Computed values

We ran HSEsol on Br₃CsSn [P2₁2₁2₁] (non-spin-polarized) and found that its theoretical band-gap energy is 1.95 eV.